Simulation summary

| compound | space group | case | method | remark | result |
|---|---|---|---|---|---|
| one Li atom on free-standing monolayer 1H-MoS2 with one S vacancy in the upper face, at 2% biaxial tension | - | - | rev-vdW-DF2 on r²SCAN+rVV10 geometries | not checked against measurements; assumes that the spin changes freely | penetration barrier from above, relative to the landing site 4.36 eV; through-layer migration barrier for an atom landing on the lower face, relative to its landing site 4.31 eV |
| BuOH adsorbed on amorphous SiO2 with 4.1 F per nm² | - | molecularly adsorbed at 0.69 per nm² | HSE06-D3//r²SCAN+rVV10 | not checked against measurements; one small patch, and a learned potential made the glass; the surface is metastable, as it has a lower form | adsorption energy E_ads (negative = exothermic) -0.68 eV |
| hydroxylated m-HfO2(-111) surface (OH coverage: 2.3 nm⁻² terminal, 2.3 nm⁻² bridging) | - | band of the rock of CH3 bonded to N (the 3rd highest in wavenumber of 3 such; 2 modes per cell) at the reacting site after the step O-H* + SiMe2(NMe2)2 → O-SiMe2(NMe2)* + HNMe2, 1.3 nm² per periodic cell | r²SCAN+rVV10 | the product may have lower forms | portion of the band attributable to the stated motion 74 % |
| cation-codoped polar orthorhombic ZrO2 containing Sc (3.12% of cation sites) and Ta (3.12% of cation sites) | - | unstressed, disorder represented by a single Zr30ScTaO64 quasirandom cell | r²SCAN+rVV10 | not checked against measurements | bulk modulus (Voigt–Reuss–Hill average) 210 GPa; Hill-averaged shear modulus 109 GPa |
| transition state of the gas-phase reaction Si(CH3)3(NHSi(CH3)3) + HOSiH2OSiH2OH → Si(CH3)3(OSiH2OSiH2OH) + Si(CH3)3(NH2) | - | singlet path; second reactant: a molecular model of a pair of neighbouring silanols; surface modeled: silica | ωB97X-D3(BJ) | - | imaginary-mode wavenumber (magnitude) 122 cm^-1; Hirshfeld fragment charge (first reactant) 0.37 e |
| zincblende Si0.5Ge0.5 | - | F interstitial, ordered alloy, lowest-energy configuration for each charge state | r2SCAN | not checked against measurements | lowest eigenvalue of the elastic dipole tensor in charge state -1, with the Fermi level at the VBM (positive for lattice expansion) 1.6 eV; intermediate principal value of the elastic dipole tensor (positive = expansive) for charge state -1, Fermi level at the VBM 4.3 eV; highest principal component of the elastic dipole tensor, P_max (charge state -1, Fermi level at the valence band maximum, positive for expansion of the host) 4.3 eV |
| ScAl3 | Pm-3m | interstitial Al, (Al-Al)_Al dumbbell interstitial, ~⟨100⟩ orientation | PBEsol + dilute-defect thermodynamics | not checked against measurements | Arrhenius formation energy at 300 °C at exact stoichiometry 3.25 eV; apparent defect formation energy at 300 °C, 0.2 at.% excess Al 2.82 eV; apparent defect formation energy at 300 °C, 0.2 at.% excess Sc 3.66 eV |
| MgO(100), bare before modification, with each of 5.7 O per nm² replaced by 2 Cl | - | 1.41 nm² slab cell | r²SCAN+rVV10 | a rebuilt layer, which a real surface needn't reach | N_broken (back bonds, per cell) 7 |